Q: What does r2SCAN on HSE06 geometries give for the N(O)-N(O) complex in monoclinic hafnium oxide (+1 charge state, spin-1/2, at O sites with 3 and 3 Hf neighbors at average distances of 2.08 and 2.08 Å respectively, near-C1 symmetry)?
A: The net spin magnetization summed over all Hf sites is 0.08 electrons, the net spin magnetization summed over all N sites is 0.83 electrons and the net spin magnetization summed over all O sites is 0.09 electrons.